Within DD-RSH-CAM with spin-orbit coupling, diarsenic pentoxide (C2/c) is found to have a calculated DD-RSH-CAM Eg(min. direct) − Eg(fundamental) of 0.01 eV.